Calculated properties

Within PBEsol ΔSCF on HSE06 geometries, a Si atom (bonded to 3 Si at 2.35 to 2.40 Å; 0.0 Å from the defect's centre; 0.4 Å into the Si from the interface) at a Si dangling bond (backed by three Si, a model of the Pb1 centre) (charge -1; 0.4 Å into the Si from the interface) in a stack of SiO2-on-silicon system with (001) substrate orientation (remark: atoms' shifts narrowly missed their lab check; one small model of the interface; the frozen core made Si's shifts 12% too large in test molecules) is found to have a binding-energy shift of the Si 2p photoemission line from its mean position in the defect-free Si interior of -1.31 eV, a Si 2p binding energy shift due to initial-state effects, relative to the line averaged over the silicon interior before the defect is introduced of -1.38 eV and a Si 2p XPS shift, screening part (ref. average peak position inside defect-free silicon) of 0.07 eV.